free-standing Hf0.5Zr0.5O2 slab (parent phase: polar orthorhombic Pca21, orientation: (111), cation layers: 4), P along c, Hf and Zr ordered on alternate planes, 1×2 in-plane supercell, transfer of 1 O²⁻ per 91 Å² from the negative side to the positive side | one-shot HSE06 on r²SCAN+rVV10 orbitals and geometries (remark: not checked against measurements; the k-mesh can miss a band edge) | ionization potential of the positively poled surface 7.76 eV | ionisation potential at the negatively polarised face 7.58 eV | electron affinity χ of the positively poled surface 2.33 eV | EA of the negatively polarized surface 2.15 eV | theoretical VBM–CBM gap (counting any surface states) 5.43 eV
a free-standing (100) film of 6 cation layers cut from monoclinic (P21/c) HfO2, in-plane lattice relaxed, with areas as cut, bare | r²SCAN+rVV10 (remark: the same calculation in HSE06 missed its lab check; the k-mesh can miss a band edge) | ionisation energy I from bulk Ev (mean of top and bottom faces) 7.94 eV
free-standing ZrO2 slab (parent phase: polar orthorhombic Pca21, orientation: (011), cation layers: 6), c as the polar axis, 1×2 slab, 1 O²⁻ removed from the negative side and placed on the positive side in each 76 Å² cell | r²SCAN+rVV10 (remark: the same calculation in HSE06 missed its lab check; the k-mesh can miss a band edge) | ionization energy (IE) from the bulk VBM at the face with positive polarization charge 6.38 eV | ionisation energy I from bulk Ev at the surface with negative bound charge 6.08 eV
(100) slab in vacuum with 6 cation layers cleaved from bulk θ-Al2O3 (space group C2/m), Miller indices referred to a 11.8 × 2.9 × 5.6 Å cell, 2×1 surface cell, 2 H2O adsorbed per 33 Å² cell on each surface | r²SCAN+rVV10 (remark: not checked against measurements; sensitive to the arrangement of H; the k-mesh can miss a band edge) | average ionization potential of the two surfaces 6.07 eV | Eea averaged over the two sides 1.19 eV | theoretical VBM–CBM gap (counting any surface states) 4.88 eV